Simulation summary

CaAu4Ge2 (C2/m, #12) by r²SCAN => shear modulus of elasticity 25 GPa, elastic modulus 69 GPa
HfTi2N (Cmmm, #65) by r²SCAN => electrical resistivity due to phonon scattering at 300 K in the direction of highest conductivity, calculated with r²SCAN 17.81 μΩ-cm